Cs2RbTaO4 (R-3), (14-50) surface
functional: r2SCAN meta-GGA
ionization potential: 3.97 eV

Bi2SnTe4 (R-3m, rhombohedral), (0001) facet
functional: r²SCAN+rVV10
ionization potential: 5.26 eV

YInSiO4 (Pnma), (010) surface
functional: r2SCAN meta-GGA
ionization potential: 5.36 eV

oxygen difluoride (OF2) (Aea2, orthorhombic), (100) facet
functional: r²SCAN+rVV10
ionization potential: 7.88 eV